DFT results

* a-HfO₂ with a surface OH coverage of 6.7 per nm², HfI4 adsorbed on a full inhibitor layer of acetic acid (bound by AcOH + OH* → C2H3O2* + H2O; 6.7 per nm²), surface cell area 1.19 nm²: optB88-vdW//r2SCAN+rVV10 (remark: not checked against measurements; one patch of a glass that a learned potential made) E_ads of the molecule (negative = bound) -1.67 eV
* methylated amorphous SiO₂ with 2.8 Si-CH₃/nm² and 1.4 OH/nm² (model of SiOCH), (1,3-cyclohexadiene)(p-cymene)ruthenium adsorbed, surface cell area 1.45 nm²: r2SCAN+rVV10 (remark: not checked against measurements; one patch of a glass that a learned potential made; the slab may have a lower form) E_ads of the molecule (negative = bound) -0.93 eV
* clean (110) surface of tungsten, (cyclopentadienyl)tris(dimethylamido)hafnium adsorbed on a full inhibitor layer of iodoethane (bound by EtI → C2H4* + I* + ½ H2; 2.7 per nm²), surface cell area 1.48 nm²: optB88-vdW//r2SCAN+rVV10 (remark: not checked against measurements) E_ads of the molecule (negative = bound) -0.92 eV
* Si(100)-(2×1), with one H on each dimer atom, MoO2Br2 adsorbed, 1.18 nm² cell: optB88-vdW//r2SCAN+rVV10 (remark: not checked against measurements) E_ads of the molecule (negative = bound) -0.56 eV